With MACE-MPA-0 (machine-learned potential), we obtain for Mg2Co3Fe3C2 (P-4m2) a bulk modulus of 166 GPa.
With DFT-PBEsol, we obtain for hexagonal-diamond germanium (P6_3/mmc) a bulk modulus of 67 GPa. As measured, Ge (Fd-3m) has a bulk modulus of 77.2 GPa.